Simulation summary

crystal	symmetry	system	theory	remark	result
gallium monophosphide (GaP)	F$\bar{4}$3m	Sb_P at the (110) APB, after in-plane rigid-body translation from the ideal structure, charge state 0, relative to the same site in the bulk	HSE06 on r2SCAN geometries (VASP)	not checked against measurements; the reference site may not be converged	segregation energy at a site with 1 phosphorus and 3 gallium neighbours, 1.0 Å from the fault centre -0.187 eV; site energy ΔE for 4-fold Ga coordination, 2.9 Å from the central plane of the planar defect 0.097 eV
TiN(100) (clean surface)	-	bis(cyclopentadienyl)ruthenium adsorbed on a full inhibitor layer of 3-hexyne (bound by hexyne → C6H9* + ½ H2; 2.8 per nm²), less one molecule per cell,, in-plane cell area 1.78 nm², pressure of the gas 10 Pa	transition-state theory on r2SCAN+rVV10	not checked against measurements; with estimated vibrations	log10 of the equilibrium fractional coverage by the intact molecule at 250 °C, ignoring reactions -4.2
InGaZnO$_{4}$ with an amorphous structure	-	H atom (of a hydroxyl; nearest O at 1.016 and 1.55 Å; its O has Zn at 1.94 Å (which has 4 O), In at 2.15 Å (5 O), In at 2.30 Å (5 O)) at interstitial H (charge +1; as a hydroxyl; nearest metals In at 2.5 Å, Ga at 2.5 Å, Zn at 2.5 Å, In at 2.5 Å and In at 3.0 Å)	r²SCAN	such values missed their lab check, which had only other elements; a learned potential made the glass	²H quadrupole coupling constant C_Q 0.155 MHz; EFG asymmetry parameter η 0.12
monoclinic (P21/c) HfO2 with Ca on 3.12% of the cation sites and compensating vacancies on 1.56% of the O sites	-	clamped to the polar phase's (001) plane at -1% biaxial strain, in its own lowest orientation, one quasi-random Hf31CaO63 cell	HSE06 on r2SCAN+rVV10 geometries	not checked against measurements	relative energy with respect to the ferroelectric Pca2_1 film -48.6 meV per formula unit